Simulation summary

Task: estimate the r2SCAN+rVV10 result for BCl3 adsorbed on bare Ti-terminated TiN(111) (not dissociated, surface concentration 1.08E14 cm-2) (remark: the slab's magnetism is unchecked; the slab's magnetism is probably much exaggerated; at best metastable, as a reacted form is lower in r2SCAN+rVV10).
Answer: shortest bond from adsorbate B to surface Ti 2.50 Å, shortest bond from adsorbate Cl to surface Ti 2.49 Å and largest B-Cl bond length change, adsorbed minus free molecule 0.149 Å